Calculated properties

r²SCAN+rVV10 gives monoclinic Sr6IrAu (space group C2/m) a layer spacing in the crystal of 6.45 Å and a shortest contact between layers of 4.39 Å.
r²SCAN+rVV10 predicts that rhombohedral UOCl (space group R-3m) has a layer spacing in the crystal of 9.64 Å and a shortest contact between layers of 3.66 Å.
r²SCAN+rVV10 predicts that monoclinic TiAsS4 (space group P2/m) has a layer spacing in the crystal of 5.79 Å and a shortest contact between layers of 3.61 Å.
r²SCAN+rVV10 gives monoclinic C14H11O4Rb (space group C2/c) a layer spacing in the crystal of 14.22 Å and a shortest contact between layers of 2.26 Å.
r²SCAN+U+rVV10 gives BaMnSn2F8 (space group P-1) a layer spacing in the crystal of 5.95 Å and a shortest contact between layers of 2.55 Å.
r²SCAN+rVV10 gives monoclinic Ba2IrIn (space group Cm) a layer spacing in the crystal of 8.43 Å and a shortest contact between layers of 4.82 Å.
r²SCAN+rVV10 gives orthorhombic Sr2CaRh (space group Cmcm) a layer spacing in the crystal of 6.73 Å and a shortest contact between layers of 4.20 Å.
r²SCAN+rVV10 gives monoclinic NbNi2Te3 (space group P21/m) a layer spacing in the crystal of 6.88 Å and a shortest contact between layers of 3.86 Å.
r²SCAN+rVV10 predicts that trigonal Nb3SeBr4Cl3 (space group P3m1) has a layer spacing in the crystal of 6.30 Å and a shortest contact between layers of 3.49 Å.
r²SCAN+rVV10 predicts that hexagonal MoTeSe (space group P63mc) has a layer spacing in the crystal of 6.79 Å and a shortest contact between layers of 3.88 Å.
r²SCAN+rVV10 predicts that monoclinic Ti4CTe5 (space group C2/m) has a layer spacing in the crystal of 8.48 Å and a shortest contact between layers of 3.61 Å.
r²SCAN+rVV10 gives orthorhombic indium monochloride (space group Cmcm) a layer spacing in the crystal of 6.06 Å and a shortest contact between layers of 3.42 Å.
r²SCAN+rVV10 gives monoclinic InCmBr6 (space group C2) a layer spacing in the crystal of 6.33 Å and a shortest contact between layers of 3.84 Å.
r²SCAN+rVV10 gives monoclinic MgSnN (space group C2/m) a layer spacing in the crystal of 10.09 Å and a shortest contact between layers of 3.89 Å.
r²SCAN+rVV10 gives BaCuGa (space group P-1) a layer spacing in the crystal of 9.32 Å and a shortest contact between layers of 4.81 Å.
r²SCAN+rVV10 gives triclinic vanadia (space group P1) a layer spacing in the crystal of 4.01 Å and a shortest contact between layers of 2.77 Å.
r²SCAN+rVV10 gives monoclinic C12H14CuN4O4 (space group P21) a layer spacing in the crystal of 5.84 Å and a shortest contact between layers of 2.10 Å.
r²SCAN+rVV10 predicts that Zn3Si4O10(OH)2 (space group P-1) has a layer spacing in the crystal of 9.24 Å and a shortest contact between layers of 2.97 Å.
r²SCAN+rVV10 gives monoclinic AuNb2S6 (space group C2/m) a layer spacing in the crystal of 5.88 Å and a shortest contact between layers of 3.42 Å.
r²SCAN+rVV10 predicts that trigonal FeWTe2 (space group P3m1) has a layer spacing in the crystal of 6.92 Å and a shortest contact between layers of 3.93 Å.
r²SCAN+rVV10 gives orthorhombic BaCaZn (space group Cmcm) a layer spacing in the crystal of 11.61 Å and a shortest contact between layers of 4.56 Å.
r²SCAN+rVV10 predicts that monoclinic AgS4 (space group C2/m) has a layer spacing in the crystal of 3.80 Å and a shortest contact between layers of 3.20 Å.
r²SCAN+rVV10 predicts that orthorhombic SrLaPt (space group Pmmn) has a layer spacing in the crystal of 8.60 Å and a shortest contact between layers of 4.24 Å.
r²SCAN+rVV10 predicts that orthorhombic NbNiTe2 (space group Pmna) has a layer spacing in the crystal of 7.32 Å and a shortest contact between layers of 3.91 Å.
r²SCAN+rVV10 predicts that monoclinic La2Ru (space group C2/m) has a layer spacing in the crystal of 6.73 Å and a shortest contact between layers of 4.07 Å.
r²SCAN+rVV10 predicts that orthorhombic neodymium tribromide (space group Cmcm) has a layer spacing in the crystal of 6.33 Å and a shortest contact between layers of 3.85 Å.
r²SCAN+rVV10 gives triclinic C26H30Cu2N4O10 (space group P-1) a layer spacing in the crystal of 5.36 Å and a shortest contact between layers of 1.87 Å.
r²SCAN+rVV10 gives monoclinic Ba4PdAg (space group C2/c) a layer spacing in the crystal of 9.13 Å and a shortest contact between layers of 4.58 Å.
r²SCAN+rVV10 gives triclinic As2OS2 (space group P1) a layer spacing in the crystal of 4.97 Å and a shortest contact between layers of 3.22 Å.
r²SCAN+rVV10 gives orthorhombic Gd3BiO4Br4 (space group Amm2) a layer spacing in the crystal of 8.10 Å and a shortest contact between layers of 3.72 Å.
r²SCAN+rVV10 gives monoclinic PuCCl (space group C2/m) a layer spacing in the crystal of 9.49 Å and a shortest contact between layers of 3.61 Å.
r²SCAN+rVV10 gives monoclinic C6H6LiNO4 (space group P21/c) a layer spacing in the crystal of 8.54 Å and a shortest contact between layers of 1.75 Å.